First-principles data

When a parallel bilayer of Bi2Se3 in AbCaB CaBcA stacking (sites lettered from the bottom, anions in capitals) is calculated with rev-vdW-DF2 (remark: not checked against measurements; sensitive to the choice of valence shells), the interlayer spacing between the facing atomic planes is 2.614 Å.

When P-4m2 InAlP2 with 6.8×10²⁰ Ge atoms/cm³ occupying 6.25% of the Al positions (ordered alloy, periodic array of neutral dopants, at the undoped r2SCAN lattice, no spin-orbit coupling) is calculated with r2SCAN meta-GGA (remark: not checked against measurements), the calculated mean energy of the majority-spin impurity band in the gap (above the valence band edge) is 1.54 eV, the calculated bottom of the majority-spin impurity band in the gap (above the valence band edge) is 1.35 eV, the calculated top of the majority-spin impurity band in the gap (above the valence band edge) is 1.64 eV, the filling of the majority-spin impurity band in the gap is 98 %, the share on Ge of the majority-spin impurity band in the gap is 28 % and the share on Ge's neighbors of the majority-spin impurity band in the gap is 43 %.

When a C atom (in C11H13Hf; bonded to 3 H and Hf) of reacted HfCp2Me2 (split into C11H13FHf (with F from the slab, with no bond to the surface) and CH3 (on Si)) on β-Si3N4(0001) with 6.0 F and 6.0 NH per nm² (coverage 0.67 per nm²) is calculated with r2SCAN+rVV10 (remark: other products may be lower), the shortest bond length C-H is 1.09 Å, the longest bond length C-H is 1.10 Å, the bond length C-Hf is 2.24 Å and the height above the adsorbate-free surface's top heavy atom is 3.0 Å.

We ran HSE06 hybrid DFT on a Cd-for-W substitution (CdW) in WO3 in P2_1/c (remark: a charge may not be stable; the carriers may be the host's own; the host's gap is unsure) and found that its transition level above valence band (+4/+3) is 0.68 eV and its transition level below conduction band (+4/+3) is 2.48 eV.

We ran HSE06 on r2SCAN geometries on an In atom (bonded to 5 O; 3.73 Å from the defect) at an O vacancy (charge +2; the missing O was bonded to 3 In and 1 Zn; nearest metals Zn at 2.0 Å, In at 2.4 Å, In at 2.5 Å, In at 2.6 Å and In at 3.3 Å) in amorphous indium zinc oxide with an atomic In:Zn ratio of 2:1 (remark: such values missed their lab check, which had only other elements; a learned potential made the glass) and found that its quadrupole coupling C_Q of ¹¹⁵In is -263 MHz.

When Mn on N's site in Ta5N6 in P63/mcm is calculated with optB86b-vdW on r2SCAN geometries (remark: a structure wasn't relaxed in its final electronic state), the magnetic moment of Mn is 0.32 μB.

We ran r2SCAN meta-GGA on diffusion of the pair of substitutional Zn and a vacancy on Ru sites in bulk CsCl-type RuAl (remark: not checked against measurements) and found that its migration barrier is 2.31 eV.

When an In atom (bonded to 5 O and 1 H; to 5 O without the defect; 2.45 Å from the defect) at interstitial H (charge -1; as H on metal; nearest metals Ga at 1.7 Å, In at 1.9 Å, In at 2.4 Å, Ga at 2.9 Å and Ga at 3.4 Å) in amorphous In-Ga oxide (In:Ga = 1:2) is calculated with LAK on r2SCAN geometries (remark: such values missed their lab check, which had only other elements; a learned potential made the glass; usually not the lowest form at this charge), the quadrupole coupling C_Q of ¹¹⁵In is -189 MHz.

We ran HSE06 hybrid DFT on the P-Sn pair (PSi–SnSi) in alpha-quartz SiO2 in P3_221 (charge 0, spin 1/2, about C1 symmetry, nucleus: P with 4 O at 1.49 to 1.55 Å, part of the defect, 3.19 Å from the atom with the most spin) (remark: the isotropic part lacks core polarization) and found that its isotropic ³¹P hyperfine coupling a is -0.58 MHz and its axial ³¹P hyperfine coupling b (A∥ = a + 2b) is 3.14 MHz.

When an O vacancy in a stack of amorphous Al2O3 sandwiched between W(110) electrodes, with an excess of 6.2 O per nm² (5.7 Å from the electrode's outer plane at interface 2, in the amorphous Al2O3, at a site bonded to 3 Al, 8.8×10¹³ per cm²) is calculated with LAK (remark: one site in one model; not checked against measurements), the formation energy at the electrode's Fermi level (against O2 molecules) is 6.83 eV, the scavenging energy to move this site's O into the electrode (negative if favourable) (between the electrode's inner atoms) is 7.62 eV and the energy to move this site's O to the nearer interface (negative if favourable) is 2.86 eV.

When diffusion of interstitial Ti in TaB2 in P6/mmm is calculated with PBEsol on r2SCAN geometries (remark: not checked against measurements), the migration barrier (within the (001) plane) is 1.67 eV, the migration barrier (in all three dimensions) is 1.82 eV, the solution energy at the highest saddle (against bulk Ti) is 10.99 eV, the energy of the true interstitial above the lowest form, where it takes a host atom's site is 0.60 eV and the migration barrier as a true interstitial, never resting on a host atom's site is 1.07 eV.

We ran r2SCAN on r2SCAN+rVV10 geometries on the reaction As-Se + HCl → As-Cl + H-Se of one molecule with one As-Se bond in amorphous-phase As2Se3 (at one 2.41 Å bond picked as typical, with the attacked As bonded to 3 Se, and the leaving Se to 2 As at an angle of 93° to the bond) (remark: barely checked against measurements; a learned potential made the glass; probably about 0.2 eV too low, to judge by coupled cluster on molecules; the highest of 2 saddles; next to no barrier is left with zero-point energy) and found that its activation barrier (from the molecule's lowest state beside the bond) is 0.02 eV.

We ran HSE06 hybrid DFT on interstitial Cu in α-Al2O3 in R-3c (net spin 0 μB at charge +1 and 1 μB at charge 0) (remark: one charge is never the lowest (negative U); such energies were too low in their lab check) and found that its vertical photoionization energy (electron release from charge 0) is 2.38 eV and its vertical emission energy if radiative (hole capture at charge 0) is 5.74 eV.

We ran HSE06 ΔSCF on an O atom (bonded to 3 Al at 1.74 to 1.90 Å; 2.6 Å from the defect's centre; 4.7 Å into the amorphous Al2O3 from the other interface) at an O vacancy (charge +2; 5.4 Å into the amorphous Al2O3 from the interface) in a stack of amorphous Al2O3 film on a β-Ga2O3(-201) substrate (remark: atoms' shifts narrowly missed their lab check; one small model of the interface; the glass has partly ordered; includes a wider rearrangement of the stack; atoms move off their sites; includes this model's interface dipole) and found that its core-level O 1s binding-energy shift (relative to the mean line inside the β-Ga2O3 without the defect) is 0.66 eV.

We ran LAK on r2SCAN geometries on a Zn atom (bonded to 4 O; 3.13 Å from the defect) at an O vacancy (charge +2; the missing O was bonded to 3 In and 1 Zn; nearest metals Zn at 2.4 Å, In at 2.4 Å, In at 2.5 Å, In at 2.7 Å and In at 2.9 Å) in a-InGaZnO (In:Ga:Zn = 1:3:6) (remark: such values missed their lab check; a learned potential made the glass; includes a lasting rearrangement of the glass) and found that its quadrupole coupling C_Q of ⁶⁷Zn is 26.0 MHz.

We ran rev-vdW-DF2//r2SCAN+rVV10 on the reaction Mg* + 2 HCl(g) + CH3CN(g) → Mg vacancy holding 2 H + MgCl2(CH3CN)(g) at a top Mg atom (originally bonded to 5 O) on clean MgO(100) (1.41 nm² cell) (remark: not checked against measurements) and found that its overall reaction energy per atom removed is 0.01 eV.

When O on As's site next to a vacancy of As in zinc-blende GaAs in F-43m (net spin 1 μB at charge +1 and 0 μB at charge 0, in a metastable form at charge +1) is calculated with HISS (remark: one charge is never the lowest (negative U); such values missed their lab check), the relaxation energy (charge 0, from the geometry of charge +1) is 0.44 eV.

We ran HSE06 on r2SCAN geometries on an In atom (bonded to 6 O; 3.88 Å from the defect) at interstitial H (charge -1; as a hydroxyl; nearest metals Ga at 2.3 Å, In at 2.4 Å, In at 2.5 Å, In at 2.7 Å and In at 2.8 Å) in amorphous indium gallium oxide with an atomic In:Ga ratio of 2:1 (remark: such values missed their lab check, which had only other elements; a learned potential made the glass; it may ionize in a larger cell; metals trap two of the electrons, and in HSE06 such forms are almost never as stable as charge +1; the sign means little, as η is near 1) and found that its quadrupole coupling C_Q of ¹¹⁵In is 169 MHz.

When an interstitial Pt atom (Pt_{i}) in Ge (neutral, 1e20 defects/cm³) is calculated with HSE06 (partly with r2SCAN force constants) + T-matrix and Boltzmann transport (remark: the same calculation in r2SCAN missed its lab check; from a small supercell, whose images affect the defect strongly; rough, as an atom is too loosely held to be harmonic), the lattice thermal conductivity at 200 K is 38.9 W/(m K), the lattice thermal conductivity at 400 K is 24.0 W/(m K) and the lattice thermal conductivity at 600 K is 17.7 W/(m K).

When an ordered alloy with Rh substituting for 1 of 16 Ru atoms in Ru in P6_3/mmc (neutral Ru15Rh cell of symmetry P-6m2, in tension along [0001], other stresses relaxed) is calculated with r2SCAN meta-GGA (remark: not checked against measurements; earlier instabilities weren't tested; the pure host has one before its peak), the ideal tensile strength (first peak of the true stress) is 40.7 GPa, the engineering tensile strain at the peak stress is 10 % and the change in the ideal tensile strength from the pure host's is -10.4 %.

We ran r2SCAN meta-GGA on the Cd vacancy (VCd) in CdTe (net spin 0 μB at charge 0 and 1 μB at charge -1) (remark: the spin is unsure; one charge is never the lowest (negative U); such values missed their lab check) and found that its relaxation energy (charge -1, from the geometry of charge 0) is 1.54 eV.

When S on C's site in C in Fd-3m (charge +1, spin 1/2, about C3v symmetry, nucleus: C with 4 C at 1.54 to 1.56 Å, 2.83 Å from the atom with the most spin, mean of 3 alike) is calculated with r2SCAN on HSE06 geometries (remark: in a test radical the isotropic part was over 25% off the all-electron value), the isotropic ¹³C hyperfine coupling a is 12.8 MHz and the axial ¹³C hyperfine coupling b (A∥ = a + 2b) is 0.89 MHz.

When the reaction CHC* → C2* + H* on Al-terminated Ni2Al3(10-11) is calculated with harmonic transition-state theory on RPBE//rev-vdW-DF2, the log10 of the forward rate constant in s⁻¹ (200 °C) is 2.2, the log10 of the forward rate constant in s⁻¹ (300 °C) is 4.2, the log10 of the forward rate constant in s⁻¹ (400 °C) is 5.5 and the log10 of the backward rate constant in s⁻¹ (300 °C, per site at unit coverages) is 6.7.

We ran optB88-vdW//rev-vdW-DF2 on an adlayer of CH3CH(CH2)CH3 on Al-terminated D023-ZrAl3(110) (1.47 nm² cell) (remark: not checked against measurements) and found that its mean formation energy per adsorbate (0.7 per nm², against CH4(g) and H2(g)) is 1.93 eV, its mean formation energy per adsorbate (1.4 per nm², against CH4(g) and H2(g)) is 1.92 eV, its mean formation energy per adsorbate (2.0 per nm², against CH4(g) and H2(g)) is 1.88 eV, its mean formation energy per adsorbate (2.7 per nm², against CH4(g) and H2(g)) is 1.89 eV, its mean formation energy per adsorbate (3.4 per nm², against CH4(g) and H2(g)) is 1.88 eV and its mean formation energy per adsorbate (4.1 per nm², against CH4(g) and H2(g)) is 1.88 eV.

We ran optB88-vdW//rev-vdW-DF2 on the reaction MoOCl4* → MoOCl3* + Cl* on Mo(321) precovered with 5.4 Al per nm² (1.11 nm² cell) (remark: the same calculation in rev-vdW-DF2 missed its lab check on clean surfaces' barriers; an adsorbed state may be short-lived; it may split as it lands) and found that its activation barrier from the adsorbed reactant is 0.00 eV.

When a free-standing rock-salt (Fm-3m) AlN(100) slab with 8 cation layers (2×2 cell, with 2 HF taken up on each face per 32 Å² cell) is calculated with one-shot HSE06 on r2SCAN+rVV10 orbitals and geometries (remark: not checked against measurements), the energy of the crystal that it was cut from relative to the bulk wurtzite (P63mc) phase is 314.4 meV per cation.

When Si–Si scission by aqueous NH4⁺/HF2⁻ in SiH(OH)2-SiH3 (Si cluster model) (3 further explicit waters, etchant at 1 mol/L, its parts already together, associative path) is calculated with ωB97M-V/SMD//B3LYP-D4 (remark: this method missed its lab check), the electronic energy of the reactant complex relative to the separated reactants is -52.7 kJ/mol, the electronic energy of the first transition state relative to the separated reactants (Si-F forms) is -15.8 kJ/mol, the electronic energy of the first intermediate relative to the separated reactants (adduct) is -26.5 kJ/mol, the electronic energy of the second transition state relative to the separated reactants (Si-Si breaks) is 1.1 kJ/mol, the electronic energy of the second intermediate relative to the separated reactants (with the bond broken and a new group on the center) is -16.6 kJ/mol and the electronic energy of the third transition state relative to the separated reactants (3 H transfers) is -8.0 kJ/mol.

We ran r2SCAN on r2SCAN+rVV10 geometries on the reaction Si-CH3 + CH3OH → Si-OCH3 + CH4 of one molecule with one Si-CH3 bond in organosilicate glass (SiCOH) with one methyl group to three Si (modelled as Si30C10O55H30) (at one 1.83 Å bond picked for a low transition state, with the attacked Si bonded to 3 O and 1 C, and the leaving C to 3 H and 1 Si at angles of 108°, 112° and 113° to the bond) (remark: the same calculation in r2SCAN+rVV10 missed its lab check on reaction energies; the glass is a bond-switching model) and found that its reaction energy (from the free gas and the empty glass, with the by-product removed to the gas, negative if favourable) is -1.24 eV.

When NiSi2 in Fm-3m (fluorite-type structure, in shear on (001) along [110], other stresses relaxed) is calculated with r2SCAN meta-GGA, the distance between the Si-Si neighbours that the load stretches most (at 17.5% shear strain) is 2.904 Å, the distance between the Si-Si neighbours that the load stretches most (at 21% shear strain) is 2.951 Å, the distance between the Si-Si neighbours that the load stretches most (at 24.5% shear strain) is 3.003 Å and the distance between the Si-Si neighbours that the load stretches most (at 28% shear strain) is 3.058 Å.

We ran HISS on interstitial O near the interface of Al2O3 on GaN(0001) (2.2 Å into the GaN from interface 1, the Ga face, (0001), of GaN against Al2O3, bonded to 4 Ga at charge +2, bonded to 3 Ga at charge -2, Fermi level at the VBM of GaN, against O2 molecules) (remark: one site in one model; not converged with the cell's size; not checked against measurements) and found that its formation energy (charge -2) is 7.47 eV.

We ran r2SCAN ΔSCF on r2SCAN+rVV10 geometries on a C atom (in C2H5S; bonded to 3 H and C) of reacted EtSH (split into C2H5S (on W) and H (on W)) on W(110)-(2×1) with 0.5 ML of O in threefold hollow sites (coverage 0.88 per nm²) (remark: its lab check passed, but had no case like this; other products may be lower) and found that its core-level C 1s binding energy (from the Fermi level, calibrated to one measured line) is 284.87 eV.

We ran LAK on r2SCAN geometries on an O atom (bonded to 4 Zn; 3.43 Å from the defect) at an O vacancy with one H 2.8 Å away (charge -1; as H on metal; the missing O was bonded to 2 Ga and 1 Zn; the metals nearest to the vacant site are Ga at 1.5 Å, Zn at 1.9 Å, Ga at 2.1 Å, Zn at 3.3 Å and Ga at 3.4 Å) in amorphous Ga-Zn oxide (Ga:Zn = 1:1) (remark: such values missed their lab check; a learned potential made the glass; metals trap two of the electrons) and found that its quadrupole coupling C_Q of ¹⁷O is 1.90 MHz.